The reaction Nb-O + NH3 → Nb-NH2 + H-O of one molecule with one Nb-O bond in Nb2O5 (amorphous) (product state at one 3.39 Å bond chosen for a low-energy transition state, attacked Nb bonded to 5 O, leaving O bonded to 2 Nb at 113° and 134° to that bond) was studied in r²SCAN+rVV10 (remark: a learned potential made the glass; other bonds change too; the attacked bond doesn't fully break), where its distance between the attacked Nb and the leaving O equals 3.37 Å, its r(Nb_attacked–N_molecule) equals 2.20 Å, its separation of the migrating hydrogen from the molecule-derived nitrogen equals 2.64 Å and its distance of the transferred hydrogen atom from the leaving oxygen atom equals 0.98 Å.